First-principles data

When CH₃CHOH on Cp-precovered Mo(110) (2.3 Cp/nm²) (1.75 nm² of surface per periodic cell) is calculated with RPBE//rev-vdW-DF2 (remark: the same calculation in rev-vdW-DF2 missed its lab check on clean surfaces; the clean surface's cell may differ in width), the adsorption energy relative to that on the clean surface (positive = destabilized) is 0.54 eV.
We ran r²SCAN+rVV10//rev-vdW-DF2 on atomic O on Ru(0001) pre-covered by 1,1,1,5,5,5-hexafluoropentane-2,4-dionate at 1.3 per nm² (1.59 nm² cell, hfac: hexafluoroacetylacetonate) (remark: the same calculation in rev-vdW-DF2 missed its lab check on clean surfaces; the clean surface's cell may differ in width) and found that its adsorption energy relative to that on the clean surface (positive = destabilized) is -0.05 eV.
We ran RPBE//rev-vdW-DF2 on RhCl(PF₃)₂ adsorbed on the Rh(111) surface precovered with 5.1 × 10^14 O atoms/cm² (1.57 nm² of surface per periodic cell) (remark: the same calculation in rev-vdW-DF2 missed its lab check on clean surfaces; it may split as it lands) and found that its adsorption energy relative to that on the clean surface (positive = destabilized) is 0.68 eV.